crystal & theory & remark & minimum adsorbate–surface Mo–Si distance [Å] & minimum Mo(ads)-Mo(surf) bond distance [Å] & minimum adsorbate–surface I–Si distance [Å] & minimum adsorbate–surface I–Mo distance [Å] & max. Mo-I bond length (adsorbate) [Å] \\
\hline
MoI4 adsorbed on Si-terminated hexagonal MoSi2(10-11) & rev-vdW-DF2 & the surface itself rearranges & 2.40 & 3.24 & 2.68 & 2.81 & 3.02 \\